Calculated properties

compound	symmetry	functional	formation energy per atom [eV atom⁻¹]
KLa$_{3}$In$_{2}$Te$_{3}$ (potassium lanthanum indium telluride)	P3m1	r²SCAN+rVV10	-1.4
Cs-Na-Pt-Cu compound Cs$_{2}$Na$_{10}$Pt$_{13}$Cu$_{10}$	C2/m	DFT (PBEsol)	-0.1
ZrTaN$_{3}$ (zirconium tantalum nitride)	Cmcm	DFT (PBEsol)	-1.4
KLaF$_{4}$ (potassium lanthanum fluoride)	P-6	DFT (PBEsol)	-3.7